Simulation summary

Task: estimate the DFT (PBE) result for CsCl-type MgRh.
Answer: density of states within about 0.2 eV of the Fermi energy 0.594 states/eV per atom and average vF 6.215 10⁵ m/s

Q: What does DFT-LDA give for cubic Ag2NiSn (Fm-3m, No. 225)?
A: The density of states within about 0.2 eV of the Fermi energy is 0.563 states/eV per atom and the average vF is 5.644 10⁵ m/s.

Q: What does DFT-LDA give for trigonal Ge2SbAuTe5 (P3m1, No. 156)?
A: The density of states within about 0.2 eV of the Fermi energy is 0.586 states/eV per atom.

Task: estimate the DFT-LDA result for a 2D sheet of NbSSe (+3% uniaxial strain in its plane, at right angles to a shortest lattice vector).
Answer: density of states within about 0.2 eV of the Fermi energy 0.901 states/eV per atom, strain energy 7.776 meV atom⁻¹ and uniaxial stress (tension positive) 2.702 N/m

Task: estimate the r2SCAN meta-GGA result for cubic Ba2TiRuO6 (Fm-3m, No. 225).
Answer: density of states within about 0.2 eV of the Fermi energy 0.222 states/eV per atom, spin polarization P close to the Fermi level -100 % and maximum local spin moment 1.170 Bohr magnetons

Q: What does DFT (PBE) give for ZrNbTa2Si4 (Pmmm)?
A: The density of states within about 0.2 eV of the Fermi energy is 0.429 states/eV per atom.

Q: What does DFT (PBE) give for cubic MnCoNi2 (F-43m, No. 216) (on the lattice of PdCoNi2) (remark: doubtful)?
A: The density of states within about 0.2 eV of the Fermi energy is 1.347 states/eV per atom.

Task: estimate the r2SCAN meta-GGA result for tetragonal copper dialuminide (CuAl2) (I4/mmm, No. 139) (+1.2% biaxial strain in the (001) plane).
Answer: density of states within about 0.2 eV of the Fermi energy 0.342 states/eV per atom, average vF 11.56 10⁵ m/s, strain energy 2.071 meV atom⁻¹ and mean in-plane normal stress in the tension-positive convention 2.271 GPa